| Compound | Case | Theory | Remark | Result |
|---|---|---|---|---|
| SiO₂ in the amorphous state | reaction Si-O + H2 → Si-H + H-O of one molecule with one Si-O bond, for one representative 1.63 Å Si–O bond, attacked Si coordinated by 4 O, leaving O by 2 Si, Si–O–Si angle 128° | PBE0-D3(BJ) on r2SCAN+rVV10 geometries | barely checked against measurements; a learned potential made the glass; probably about 0.2 eV too low, to judge by coupled cluster on molecules | ΔE‡ (relative to the separated gas molecule and glass) 2.50 eV; activation energy relative to the molecule's lowest-energy state next to the bond 2.66 eV |
| beta-Si₃N₄ (0001) with 6.0 OH and 6.0 NH groups per nm² | reaction O-[C4H12NSi]* + HfCl4 → O-HfCl3* + [C4H12NSi]Cl at a full inhibitor layer of bis(dimethylamino)dimethylsilane (bound by SiMe2(NMe2)2 + H* → SiC4H12N* + C2H7N; 2.0 per nm²), less one molecule per cell,, 1.50 nm² surface unit cell | ωB97M-V//r2SCAN+rVV10 | not checked against measurements; the slab has a lower form | transition-state level, with the zero of energy at the separated reactants 1.72 eV; activation barrier from the adsorbed state 3.48 eV; ΔE_rxn (separated reactants → adsorbed products) -0.45 eV; net reaction energy with reactants and products at infinite separation 0.49 eV |
| bare Ru(0001) | reaction Ru(chd)(CO)3 → Ru(chd)(CO)2* + CO* (Ru(chd)(CO)3 = tricarbonyl(1,3-cyclohexadiene)ruthenium) at a full inhibitor layer of butylphosphonic acid (bound by BuPO3H2 → PC4H10O3* + ½ H2; 5.7 per nm²), 1.57 nm² cell | r2SCAN+rVV10 | not checked against measurements; a surface atom is drawn up, over an unknown barrier; other bonds change too; the reference layer relaxed to a lower form; the top may be a constrained point on the way into the layer | transition-state level, with the zero of energy at the separated reactants 5.97 eV; shift of the transition-state energy by the inhibitor, inhibited less uninhibited surface, each at its best site 10.03 eV |
| amorphous HfO₂ with 6.7 OH/nm² | reaction Hf(NEtMe)4 → HfC12H32N4(H)* (in which the surface's O-H bond parts, with what it took from the surface in brackets; Hf(NEtMe)4 = tetrakis(ethylmethylamido)hafnium) at a full inhibitor layer of butanethiol (bound by BuSH + OH* → C4H9S* + H2O; 3.3 per nm²), 1.19 nm² surface unit cell | rev-vdW-DF2//r2SCAN+rVV10 | not checked against measurements; from a constrained structure, not a true saddle; one patch of a glass that a learned potential made; the top may be a constrained point on the way into the layer | transition-state level, with the zero of energy at the separated reactants -0.03 eV; shift of the transition-state energy by the inhibitor, inhibited less uninhibited surface, each at its best site 1.20 eV |
| amorphous Al₂O₃ with 7.2 OH/nm² | reaction [C2H5O]* + Mo(CO)6 → [C2H5O]Mo(CO)5* + CO at a full inhibitor layer of ethanol (bound by EtOH + OH* → C2H5O* + H2O; 5.4 per nm²), 1.11 nm² surface unit cell | ωB97M-V//r2SCAN+rVV10 | not checked against measurements; one patch of a glass that a learned potential made; the slab has a lower form | transition-state level, with the zero of energy at the separated reactants 0.88 eV; activation barrier from the adsorbed state 1.53 eV; ΔE_rxn (separated reactants → adsorbed products) 0.87 eV; net reaction energy with reactants and products at infinite separation 0.89 eV |
| bare W(110) slab | reaction AlMe2(OiPr) → AlC4H10O* + CH3* (AlMe2(OiPr) = isopropoxodimethylaluminium) at a full inhibitor layer of aniline (bound by aniline → C6H6N* + ½ H2; 2.0 per nm²), less one molecule per cell,, 1.48 nm² surface unit cell | r2SCAN+rVV10 | not checked against measurements; from a constrained structure, not a true saddle | transition-state level, with the zero of energy at the separated reactants -2.92 eV; shift of the transition-state energy by the inhibitor, inhibited less uninhibited surface, each at its best site 0.06 eV |
| bare Mo(110) slab | reaction [C4H9O3P]H* + Ru(EtCp)2 → [C4H9O3P]Ru(EtCp)* + EtCpH (Ru(EtCp)2 = bis(ethylcyclopentadienyl)ruthenium) at a full inhibitor layer of butylphosphonic acid (bound by BuPO3H2 → PC4H10O3* + ½ H2; 5.9 per nm²), 1.54 nm² surface unit cell | r2SCAN+rVV10 | not checked against measurements; a structure isn't fully relaxed; from a constrained structure, not a true saddle | transition-state level, with the zero of energy at the separated reactants 7.90 eV; activation barrier from the adsorbed state 8.45 eV |
| bare Cu(111) slab | reaction Hf(NEtMe)4 → Hf(NEtMe)3* + NEtMe* (Hf(NEtMe)4 = tetrakis(ethylmethylamido)hafnium) at a full inhibitor layer of butylphosphonic acid (bound by BuPO3H2 → PC4H10O3* + ½ H2; 5.4 per nm²), less one molecule per cell,, 1.48 nm² surface unit cell | optB88-vdW//r2SCAN+rVV10 | not checked against measurements; a surface atom is drawn up, over an unknown barrier; from a constrained structure, not a true saddle; the inhibitors move aside, over an unknown barrier; the reference layer relaxed to a lower form | transition-state level, with the zero of energy at the separated reactants 2.55 eV; activation barrier from the adsorbed state 3.41 eV; shift of the transition-state energy by the inhibitor, inhibited less uninhibited surface, each at its best site 3.65 eV |